Q: What does RPBE ΔSCF on r2SCAN+rVV10 geometries give for a surface Ir atom (bonded to 9 Ir, and to C of the adsorbate; 0.1 Å above the adsorbate-free surface's top heavy atom) beside intact adsorbed acetylacetone (enol) on clean (111) surface of iridium (at a coverage of 0.98/nm²) (remark: its lab check passed, but had no case like this)?
A: The core-level Ir 4f7/2 binding energy (from the Fermi level, calibrated to one measured line) is 60.39 eV and the core-level Ir 4f7/2 binding-energy shift (relative to the substrate's own line) is -0.41 eV.